DFT results

Ag (Fm-3m), (001) surface, 10.4 Å film
functional: DFT-PBE
DOS within ~0.2 eV of EF: 0.262 states/eV per atom

3C-SiC (F-43m), (110) surface, 9.3 Å film, hydrogen-capped
functional: DFT-PBEsol
E_vac − E_CBM: 3.16 eV

Hg2CdTe3 (010) (Imm2, #44), film 20.7 angstroms in thickness
functional: HSE06+D3(BJ)
E_vac − E_CBM: 4.43 eV

MoWO6 (P4mm)
functional: DFT (r2SCAN)
formation energy from the elements: -2.17 eV/atom

Na2H (P-3m1, #164), neutral native H interstitial (H_{i}), calculated in a cell of 27 atoms
functional: rSCAN
DOS within ~0.4 eV of EF: 0.168 states/eV per atom

Ti2LaKO6 (Fm-3m, #225)
functional: PBE+U
computed band gap Eg: 2.12 eV

KCsGe2I6 (R3m, #160)
functional: rSCAN
average electron effective mass: 0.33 m_0

BiSbTe2Se (R3m, #160), 2D form, layer number N = 1
functional: PBE+D3(BJ)
remark: doubtful
ionization potential: 5.53 eV

Hf5CN4 (R-3m), neutral B interstitial, 30-atom cell
functional: DFT-PBE
DOS within ~0.4 eV of EF: 0.243 states/eV per atom

Al6NbTa (Cmmm, #65), neutral vacant Al site (VAl) (site 1 of 3), 32-atom supercell at -0.75% (010) epitaxial strain ({001} in tetragonal indexing), pure-element chemical potentials
functional: PET-OMAD-S (machine-learned potential)
formation energy: 1.89 eV

zinc tin antimonide (110) (I-42d, #122), film 8.9 angstroms in thickness
functional: HSEsol
computed band gap Eg: 0.55 eV
expt.: bulk ZnSnSb2 (chalcopyrite, I-42d): band gap 0.4 eV

Cd4SSeTe2 (R3m), Ag substituting for Cd (next to 3 Se and 1 Te), 1 in 16
functional: DFT (r2SCAN)
lattice parameter along the a axis: 4.414 Å
cell parameter along the c axis: 43.83 Å
mean distance between the dopant and its 4 nearest neighbours: 2.677 Å
volume change per atom: -0.717 %